Calculated properties

| formula | space group | system | theory | remark | result |
|---|---|---|---|---|---|
| Mg4SiGe | R-3m | - | DFT-PBEsol | doubtful: the gap is so narrow that the bands may be crossed or inverted | calculated smallest valence-to-conduction band gap at the same k-point 0.804 eV |
| tetragonal ordered AlP0.75As0.25 | No. 115 | +1.6% uniaxial strain along [100] | DFT-r2SCAN | - | lowest optical phonon frequency at Γ (imaginary shown as negative) 104.3 cm-1; direction-averaged lattice contribution to the thermal conductivity at 300 K 53.62 W/m-K; κph(300 K) perpendicular to the c axis 61.83 W/m-K; κL along the c axis at 300 K 37.22 W/m-K; average lattice thermal conductivity of the isotopically pure crystal at 300 K 53.62 W/m-K |
| hexagonal Zr5AlC2 | No. 187 | - | OFR2 | - | density of electronic states g(E) within roughly 0.2 eV on either side of the Fermi level 0.425 states/eV per atom |
| tetragonal Ti3Zn2Si | No. 123 | - | SOGGA | - | density of electronic states g(E) within roughly 0.2 eV on either side of the Fermi level 0.911 states/eV per atom |